Relaxed structures from a DFT study of these cases:
- solid Sm(hfac)3(C3H4N2)2 (C3H4N2 has SMILES c1cn[nH]c1); molecular crystal
- gaseous Sm(hfac)3(C3H4N2)2 (C3H4N2 has SMILES c1cn[nH]c1)

They can include metastable forms, forms that only their symmetry keeps from distorting, and reference structures, such as a clean host or a free molecule. Many lattices were held, and may come from another functional.

The crystal (SmC21H11N4O6F18), relaxed in rev-vdW-DF2 with the lattice free:
{"group": "P2_1/c", "cell": {"a": 8.671, "b": 22.132, "c": 15.733, "beta": 100.72}, "sites": [["C", "4e", 0.0054, 0.6269, 0.9076], ["C", "4e", 0.1121, 0.6109, 0.8423], ["C", "4e", 0.1153, 0.5497, 0.8191], ["C", "4e", 0.1506, 0.6863, 0.4536], ["C", "4e", 0.1523, 0.2358, 0.3228], ["C", "4e", 0.1716, 0.6242, 0.4482], ["C", "4e", 0.1955, 0.0372, 0.231], ["C", "4e", 0.2002, 0.1519, 0.8414], ["C", "4e", 0.2014, 0.5301, 0.7571], ["C", "4e", 0.2339, 0.0399, 0.8715], ["C", "4e", 0.242, 0.6062, 0.5319], ["C", "4e", 0.2515, 0.2075, 0.814], ["C", "4e", 0.2762, 0.635, 0.1601], ["C", "4e", 0.2888, 0.0996, 0.8369], ["C", "4e", 0.342, 0.0238, 0.5508], ["C", "4e", 0.3431, 0.6861, 0.2225], ["C", "4e", 0.3556, 0.0691, 0.4917], ["C", "4e", 0.4048, 0.1923, 0.0506], ["C", "4e", 0.4341, 0.6698, 0.3019], ["C", "4e", 0.4375, 0.1158, 0.5409], ["C", "4e", 0.4916, 0.7134, 0.3644], ["F", "4e", 0.0064, 0.5826, 0.968], ["F", "4e", 0.0471, 0.2449, 0.3758], ["F", "4e", 0.0494, 0.6791, 0.9503], ["F", "4e", 0.0701, 0.2188, 0.2436], ["F", "4e", 0.0843, 0.0695, 0.2618], ["F", "4e", 0.0963, 0.0445, 0.9008], ["F", "4e", 0.1171, 0.6335, 0.1478], ["F", "4e", 0.1462, 0.1341, 0.6343], ["F", "4e", 0.1704, 0.044, 0.1439], ["F", "4e", 0.213, 0.503, 0.3074], ["F", "4e", 0.2449, 0.1885, 0.3549], ["F", "4e", 0.2529, 0.2094, 0.0488], ["F", "4e", 0.3166, 0.6437, 0.0809], ["F", "4e", 0.329, 0.579, 0.1879], ["F", "4e", 0.3381, 0.0633, 0.2636], ["F", "4e", 0.3441, 0.0181, 0.9373], ["F", "4e", 0.4059, 0.1315, 0.0384], ["F", "4e", 0.4525, 0.2189, 0.9815], ["H", "4e", 0.0453, 0.5172, 0.8476], ["H", "4e", 0.0943, 0.1497, 0.869], ["H", "4e", 0.1006, 0.7195, 0.4055], ["H", "4e", 0.1392, 0.5962, 0.3911], ["H", "4e", 0.212, 0.7435, 0.5657], ["H", "4e", 0.2787, 0.5616, 0.5565], ["H", "4e", 0.2882, 0.5206, 0.0426], ["H", "4e", 0.3117, 0.0688, 0.4226], ["H", "4e", 0.4223, 0.0239, 0.6882], ["H", "4e", 0.4584, 0.6224, 0.3165], ["H", "4e", 0.4712, 0.16, 0.5206], ["N", "4e", 0.2066, 0.7022, 0.5363], ["N", "4e", 0.2633, 0.6541, 0.5858], ["N", "4e", 0.4137, 0.0441, 0.6293], ["N", "4e", 0.4725, 0.1005, 0.6251], ["O", "4e", 0.1807, 0.655, 0.8142], ["O", "4e", 0.2915, 0.5613, 0.7202], ["O", "4e", 0.3054, 0.7386, 0.1935], ["O", "4e", 0.3727, 0.2175, 0.7825], ["O", "4e", 0.4151, 0.0944, 0.8078], ["O", "4e", 0.4715, 0.7302, 0.8599], ["Sm", "4e", 0.403, 0.6613, 0.7421]]}

A free molecule (21 C, 18 F, 11 H, 4 N, 6 O and 1 Sm atoms), relaxed in rev-vdW-DF2:
61
pbc="F F F"
H -2.453 2.803 4.264
H 2.272 0.875 -5.244
H -2.891 1.273 -3.754
H 0.191 -5.03 0.291
H 2.733 1.919 3.553
H -2.51 0.11 4.903
H 2.393 3.224 -3.785
H -1.399 2.834 1.708
H 1.306 -0.966 -3.421
H -1.578 -1.08 2.809
H 1.567 2.574 -1.43
F -1.565 -2.094 -4.274
F -3.311 -0.841 -4.729
F -3.422 -2.336 -3.122
F -3.024 3.597 -3.305
F -1.067 4.087 -2.434
F -2.845 3.966 -1.148
F -2.922 -4.124 1.534
F -1.684 -3.445 3.219
F -1.213 -5.333 2.198
F 3.253 -3.838 -1.28
F 1.792 -5.475 -1.378
F 1.727 -3.857 -2.863
F 1.291 -1.331 4.537
F 3.266 -1.719 3.653
F 2.969 0.025 4.957
F 3.149 4.067 2.564
F 2.781 4.092 0.397
F 1.129 4.468 1.798
O -1.457 -0.946 -1.718
O -1.257 1.725 -0.881
O -0.986 -2.006 1.062
O 1.139 -2.044 -0.845
O 1.429 -0.629 1.841
O 1.292 1.852 0.544
C -2.133 1.962 3.66
C 2 1.037 -4.207
C -2.332 0.956 -2.879
C 0.148 -3.947 0.222
C 2.228 1.452 2.712
C -2.171 0.616 4.005
C 2.07 2.229 -3.498
C -1.597 1.988 2.362
C 1.508 0.094 -3.289
C -2.085 -0.409 -2.676
C -1.91 1.916 -1.948
C -0.759 -3.254 1.027
C 1.013 -3.286 -0.665
C 1.974 0.07 2.739
C 1.897 2.225 1.596
N -1.679 -0.072 2.955
N 1.635 1.965 -2.247
N -1.322 0.743 1.937
N 1.289 0.667 -2.094
C -2.611 -1.421 -3.715
C -2.23 3.4 -2.219
C -1.643 -4.063 1.997
C 1.953 -4.135 -1.548
C 2.39 -0.737 3.988
C 2.256 3.723 1.602
Sm 0.018 -0.117 -0.039

A free molecule (21 C, 18 F, 11 H, 4 N, 6 O and 1 Sm atoms), relaxed in rev-vdW-DF2:
61
pbc="F F F"
H -4.725 -3.131 -0.442
H 4.915 0.426 2.938
H -3.954 0.849 2.864
H 0.914 3.476 -3.539
H 3.539 -3.188 -0.615
H -4.848 -1.179 -2.402
H 3.095 -1.055 4.407
H -2.231 -2.746 0.69
H 3.432 1.309 0.779
H -2.577 0.044 -2.25
H 0.892 -0.889 3.076
F -5.057 2.507 1.592
F -4.439 2.205 -0.496
F -3.545 3.824 0.693
F -1.16 -0.962 4.765
F -2.557 -2.241 3.652
F -3.306 -0.49 4.748
F -0.785 2.898 -5.112
F -2.347 1.623 -4.232
F -0.548 0.715 -5.105
F 3.543 3.43 -0.926
F 2.613 4.69 -2.468
F 1.989 4.881 -0.372
F 3.601 -0.864 -3.52
F 4.57 0.096 -1.795
F 4.888 -2.044 -2.186
F 2.702 -4.904 0.793
F 1.608 -3.838 2.373
F 0.507 -4.879 0.78
O -1.84 1.642 0.409
O -0.927 -0.357 2.15
O -0.713 0.883 -2.217
O 1.102 2.203 -0.463
O 1.834 -0.436 -1.422
O 0.535 -2.139 0.389
C -3.977 -2.389 -0.7
C 3.871 0.234 2.717
C -3.037 0.766 2.287
C 0.66 2.775 -2.749
C 2.698 -2.501 -0.573
C -4.064 -1.418 -1.691
C 2.977 -0.515 3.473
C -2.714 -2.201 -0.117
C 3.126 0.686 1.615
C -2.851 1.586 1.162
C -2.039 -0.116 2.712
C -0.311 1.802 -2.996
C 1.296 2.893 -1.503
C 2.722 -1.334 -1.349
C 1.589 -2.82 0.223
N -2.91 -0.722 -1.66
N 1.795 -0.484 2.824
N -2.066 -1.182 -0.708
N 1.859 0.246 1.686
C -3.989 2.543 0.749
C -2.28 -0.947 3.987
C -0.995 1.777 -4.377
C 2.366 3.991 -1.327
C 3.96 -1.048 -2.223
C 1.611 -4.131 1.036
Sm -0.014 0.15 -0.033
